With N12, we obtain for Ag substituting for V in D022 VAl3 [I4/mmm] (1 in 9) a D(E) averaged from about 0.4 eV below to about 0.4 eV above E_F of 0.360 states/eV per atom.

Calculations on a neutral vacant P site (VP) (site 3 of 4) in Ta3NbP4 [#25] (supercell of 32 atoms) with GAM yield a D(E) averaged from about 0.4 eV below to about 0.4 eV above E_F of 0.289 states/eV per atom.

Calculations on a neutral vacant Bi site (VBi) in Au2Ag2SnBi [#107] (supercell of 30 atoms) with DFT-PBEsol yield a D(E) averaged from about 0.4 eV below to about 0.4 eV above E_F of 0.352 states/eV per atom.

Calculations on IrGe4 [#152] with GAM yield a D(E) averaged from about 0.4 eV below to about 0.4 eV above E_F of 0.232 states/eV per atom.

With DFT-PBEsol, we obtain for a neutral vacant Te site (VTe) in AuAsTe [#62] (supercell of 24 atoms) a D(E) averaged from about 0.4 eV below to about 0.4 eV above E_F of 0.360 states/eV per atom.

Calculations on La-site Y (YLa) (12-fold site) in La2Zn2Al3 [#63] (doped with 25% yttrium) with HSEsol yield a D(E) averaged from about 0.4 eV below to about 0.4 eV above E_F of 0.407 states/eV per atom.

With MN15-L, we obtain for β-Cr2N [#162] a D(E) averaged from about 0.4 eV below to about 0.4 eV above E_F of 1.000 states/eV per atom.

With DFT-HSE06, we obtain for a neutral vacant Zr site (VZr) (17-fold site) in Zr5Pb3O [#193] (supercell of 36 atoms) a D(E) averaged from about 0.4 eV below to about 0.4 eV above E_F of 0.409 states/eV per atom.

Calculations on AgCu5 [#123] with N12 yield a D(E) averaged from about 0.4 eV below to about 0.4 eV above E_F of 0.276 states/eV per atom.

With DFT-r2SCAN, we obtain for Hf2Au2In [P42/mnm] a D(E) averaged from about 0.4 eV below to about 0.4 eV above E_F of 0.507 states/eV per atom.

With HISS, we obtain for Ag-site Pd (PdAg) in BaAgIn6 [#123] (substituted fraction x = 1/4) a D(E) averaged from about 0.4 eV below to about 0.4 eV above E_F of 0.287 states/eV per atom.

With DFT-PBEsol, we obtain for Ni substituting for Si (site 3 of 3) in La2RhPt3Si4 [P-4m2] (12.5% Ni) (remark: doubtful: the average over energy may be far from the value at the Fermi level itself, and can even change the other way) a D(E) averaged from about 0.4 eV below to about 0.4 eV above E_F of 0.544 states/eV per atom.

Calculations on ZrNi2Si2 [#139] with DFT (LDA) yield a D(E) averaged from about 0.4 eV below to about 0.4 eV above E_F of 0.615 states/eV per atom.

With DFT-PBEsol, we obtain for neutral Al on the Au site (AlAu) (9-fold site) in Sr2Au2Al [#12] (supercell of 30 atoms) a D(E) averaged from about 0.4 eV below to about 0.4 eV above E_F of 0.634 states/eV per atom.

Calculations on N-site P (PN) in epsilon-Ni3N (doped with 16.7% phosphorus) with AM05 yield a D(E) averaged from about 0.4 eV below to about 0.4 eV above E_F of 0.707 states/eV per atom.

With DFT-r2SCAN, we obtain for P-site S (SP) in rock-salt ScP (substituted fraction x = 1/27) a D(E) averaged from about 0.4 eV below to about 0.4 eV above E_F of 0.116 states/eV per atom.

With DFT-PBEsol, we obtain for Ag-site Au (AuAg) in LaAg3Al2 [#191] (doped with 16.7% gold) a D(E) averaged from about 0.4 eV below to about 0.4 eV above E_F of 0.554 states/eV per atom.

Calculations on Pd-site Co (CoPd) in MnFe3PdNi [#6] (substituted fraction x = 1/6) with DFT-HSE06 yield a D(E) averaged from about 0.4 eV below to about 0.4 eV above E_F of 0.291 states/eV per atom and a degree of spin polarisation around E_F of -20.42 %.

Calculations on Ti3Cu2In3 [#189] with HISS yield a D(E) averaged from about 0.4 eV below to about 0.4 eV above E_F of 0.373 states/eV per atom, a degree of spin polarisation around E_F of -1.33 % and a maximum spin magnetic moment on a single atom of 0.837 μ_B.

Calculations on Nb-site Sb (SbNb) in Cr3Si-type Nb3Si (substituted fraction x = 1/24) with r2SCAN+D3(BJ)-ATM yield a D(E) averaged from about 0.4 eV below to about 0.4 eV above E_F of 0.768 states/eV per atom.

With r2SCAN+D3(BJ)+SOC, we obtain for HfZrSn [#157] a D(E) averaged from about 0.4 eV below to about 0.4 eV above E_F of 0.547 states/eV per atom.

With AM05, we obtain for Pt-site Au (AuPt) in Pt2Si3 [#194] (substituted fraction x = 1/16) a D(E) averaged from about 0.4 eV below to about 0.4 eV above E_F of 0.294 states/eV per atom.

With r2SCAN+rVV10, we obtain for Pd-site Fe (FePd) (next to 8 Pd and 4 Ta) in TaPd6Te [#123] (substituted fraction x = 1/24) a D(E) averaged from about 0.4 eV below to about 0.4 eV above E_F of 0.509 states/eV per atom, a degree of spin polarisation around E_F of -11.50 %, a net spin magnetic moment per cell of 2.841 μ_B and a maximum spin magnetic moment on a single atom of 3.076 μ_B.

Calculations on neutral Mg on the Rh site (MgRh) (site 1 of 2) in MgRh2Ni [#119] (supercell of 32 atoms) with DFT-PBEsol yield a D(E) averaged from about 0.4 eV below to about 0.4 eV above E_F of 0.988 states/eV per atom.